Within r2SCAN on HSE06 geometries, the Al_Si–Al_Si complex in β-silicon carbide (3C polytype, charge -1, spin 1/2, about C2v symmetry, nucleus: C with 2 Si at 1.83 Å and 2 Al at 2.01 Å, with the most spin) (remark: in a test radical the isotropic part was over 25% off the all-electron value) is found to have an isotropic ¹³C hyperfine coupling constant of 43.5 MHz and a b(¹³C) (where A∥ = a + 2b) of 33.3 MHz.
The Mg_C–N_C complex in cubic diamond (carbon) (charge 0, spin 1/2, about Cs symmetry, nucleus: C with 4 C at 1.49 to 1.56 Å and 1 Mg at 2.53 Å, 1.49 Å from the atom with the most spin, mean of 2 alike) was studied in HSE06, where its isotropic ¹³C hyperfine coupling constant equals -17.4 MHz, its b(¹³C) (where A∥ = a + 2b) equals 2.18 MHz, its ∫(ρ↑ − ρ↓) dV over the atom's Voronoi cell equals 0.005 electrons, its s-orbital spin population in the atom's PAW sphere equals -0.003 electrons and its l = 1 component of the spin population in the atom's PAW sphere equals -0.003 electrons.
Within HSE06, C on O's site next to Ti on Hf's site in HfO2 in Pca21 (charge +1, spin 1/2, on the O site with 3 Hf at a mean 2.10 Å, about C1 symmetry, nucleus: C with 1 O at 1.41 Å, 1 Ti at 1.94 Å and 1 Hf at 2.28 Å, part of the defect and with the most spin) (remark: this charge is never the stable one; the electron may be partly the host's own) is found to have an isotropic ¹³C hyperfine coupling constant of 60.7 MHz, a b(¹³C) (where A∥ = a + 2b) of 55.4 MHz, a ∫(ρ↑ − ρ↓) dV over the atom's Voronoi cell of 0.631 electrons, a s-orbital spin population in the atom's PAW sphere of 0.019 electrons and a l = 1 component of the spin population in the atom's PAW sphere of 0.311 electrons.